First-principles data

## theta-TaN (P6̄m2), Ga_{Ta} center, 1 of 18 replaced
SG4 results
remark: doubtful: it includes the strain energy of another functional's geometry
substitutional energy: 4.17 eV

## Bi2 P2 S1 Te1 (Pmn2₁)
BEEF-vdW results
remark: doubtful: it includes the strain energy of another functional's geometry
formation enthalpy: 0.03 eV/atom

## orthorhombic AgGaS₂, (010) surface, 7.9 Å thick film
GAM results
CBM depth below vacuum: 3.93 eV

## Ga1 In1 N3 Sc1 (C2), V_{In}× center (site 1 of 2), 36-atom supercell, referenced to the pure elements
hybrid DFT (HSE06) results
remark: doubtful: it includes the strain energy of another functional's geometry
E_f: 5.86 eV

## Nb1 Te2 (P6₃/mmc), freestanding sheet, 3-layer-thick film
rVV10 results
N(E) within ~0.2 eV of EF: 0.760 states/eV per atom

## Ag1 Mn1 Na1 Te2 (P3m1), Bi_{Te} center (next to 1 Ag and 3 Mn), 1 of 12 replaced
TASK results
remark: not the ground state
total spin moment ms of the cell: 29 μ_B
largest local magnetic moment (spin contribution): 4.535 μ_B

## Ta2AlC (R3m), (11-20) surface, 9.2 Å film
MS-B86bl results
N(E) within ~0.2 eV of EF: 0.464 states/eV per atom

## As1 Ga1 In1 Sb1 (P3m1)
DFT (r2SCAN) results
unit cell dimension a: 4.316 Å
cell parameter along the c axis: 7.112 Å

## Fe9 Se8 (Fm3̄m)
DFT-PBEsol results
remark: doubtful
unit cell dimension a: 10.34 Å
D_calc: 6.812 g/cm^3
mean nearest-neighbour distance: 2.351 Å
Se–neighbour distance averaged over the 4 closest atoms: 2.354 Å

## β-Cu₃V₂O₈, Ga_{Cu} center (site 1 of 2), 1 of 6 replaced
r2SCAN+rVV10 results
remark: not the ground state
total spin moment ms of the cell: 4 μ_B
largest local magnetic moment (spin contribution): 0.622 μ_B

## Ba3 O13 V4 (C2/c), H_{O} center (site 1 of 7), 1 of 26 replaced
DFT (r2SCAN) results
total spin moment ms of the cell: 1 μ_B
largest local magnetic moment (spin contribution): 0.362 μ_B

## Cd1 Ge2 O6 Sn1 (C2/c), (001) surface, 10.5 Å thick film
DFT (LDA) results
valence band maximum below the vacuum level: 5.91 eV